Calculated properties

Crystal; Space group; Theory; Result
HgP4; R-3m; HSE06 with spin-orbit coupling where it matters, over all directions; electron band mass 0.09 m0
SrBaSi; Pnma, #62; r2SCAN meta-GGA; average volume per atom 36.2 Å3/atom
Cu2Cs2GeO4; Fddd, #70; r²SCAN+U; formation enthalpy -1.45 eV atom⁻¹
Hf2TiNb3O9N3; P21; HSE06 hybrid DFT; average volume per atom 10.8 Å3/atom
GaAlSi2As2; P63mc; r²SCAN+rVV10; average volume per atom 21.8 Å3/atom
InSbS; C2/m; r²SCAN+rVV10; "mass density 5.04 g/cm³; ΔE vs. competing phases 57 meV/atom; atomization energy per atom 3.25 eV atom⁻¹"
Mg2ScNbO6; R3; r2SCAN meta-GGA; bulk modulus 168 GPa
Os3Re; P6_3/mmc, #194; r²SCAN, with independent particles; "imaginary part of the film's refractive index at 193 nm 3.13; Re(ñ) of the film at 193 nm 1.28"
LaLuSc2Te6; Cmc21; HSE06 hybrid DFT; average volume per atom 34.6 Å3/atom
(11-20) Hf5Si3B surface; P6_3/mcm, #193; r2SCAN meta-GGA; workfunction 4.38 eV
Nb11Zr3N; P4/mmm, #123; r2SCAN meta-GGA; magnetization M 0.00 μB/atom
WUO6; P4, #75; r²SCAN+U; magnetization M 0.00 μB/atom